FeNi₉Cu₂ intermetallic (space group P4/mmm), under uniaxial strain of +2.4% in the [001] direction by BLYP => D(E) averaged from about 0.4 eV below to about 0.4 eV above E_F 1.147 states/eV per atom, spin polarization near the Fermi level -54.95 %, highest spin moment of any atom 2.785 μB
magnesium cadmium chloride (Mg₂CdCl₆) (space group C2/m) by N12-SX => calculated direct band gap 5.703 eV
CrNiCo₄Al₂ intermetallic (space group R3̄m) by DFT (PBEsol) => D(E) averaged from about 0.2 eV below to about 0.2 eV above E_F 1.016 states/eV per atom, spin polarization near the Fermi level 30.00 %, highest spin moment of any atom 1.355 μB
W₂NiPt intermetallic (space group I4/mmm) by mBEEF (remark: doubtful: it includes the strain energy of another functional's geometry) => enthalpy of formation -0.1 eV atom⁻¹
Nb (space group Im-3m), -0.8% biaxial strain in the (110) plane by rev-vdW-DF2 => reflectivity R(λ = 589 nm) 56.58 %, index of refraction at 589 nm 3.258, extinction coefficient at 589 nm 3.447, index of refraction at 193 nm 0.705, extinction coefficient at 193 nm 2.770; vs lab value: unstrained Nb (Im-3m): refractive index 2.83 (at 632.8 nm)
aluminium monosulfide (space group P6₃/mmc) by r2SCAN+D3(BJ) => harmonic average of the effective mass of holes over crystal directions 0.690 m_e
Sc₂S₂Te (space group Immm) by AM05 => volume per atom 24 Å^3/atom
gold nickel antimonide (Au₅NiSb) (space group P4/mmm) by LAK => D(E) averaged from about 0.2 eV below to about 0.2 eV above E_F 0.491 states/eV per atom
Pd5Ni (space group P-62m) by DFT (r2SCAN) (remark: doubtful: the run may have ended in a false, metastable or unconverged electronic or spin state) => frequency of the lowest Γ-point optical mode (negative values denote imaginary frequencies) -220.7 1/cm
copper cobalt tin selenide (CuCoSnSe₄) (space group Imma) by DFT (PBEsol) => volume per atom 20 Å^3/atom
α-silver gallate (space group R3̄m), ε_biax = +2.25% in the (0001) plane, all other strains zero by MVS => calculated direct band gap 2.421 eV; vs lab value: unstrained AgGaO2 (β, cristobalite structure, Pna21): band gap 2.18 eV
Y2Ag4In3 (space group P-3m1) by r2SCAN+rVV10 => D(E) averaged from about 0.2 eV below to about 0.2 eV above E_F 0.306 states/eV per atom